First-principles data

At the PBE level, a (100)-oriented NiCo2Si6 surface (space group Immm, no. 71) (3.8 Å thick film) shows a density of states N(E) averaged over approximately E_F ± 0.2 eV of 0.526 states/eV per atom.
At the PBEsol level, the (11-20) surface of WC-type CrC (space group P-6m2) (4.0 Å film) (remark: doubtful) shows a density of states N(E) averaged over approximately E_F ± 0.2 eV of 0.858 states/eV per atom.
According to r²SCAN, a (001)-oriented Ni2RuSi6 surface (space group Immm, no. 71) (5.8 Å thick film) has a density of states N(E) averaged over approximately E_F ± 0.2 eV of 0.435 states/eV per atom.
According to PBEsol, a (0001)-oriented hexagonal tantalum disilicide surface (10.9 Å thick film) has a density of states N(E) averaged over approximately E_F ± 0.2 eV of 0.688 states/eV per atom.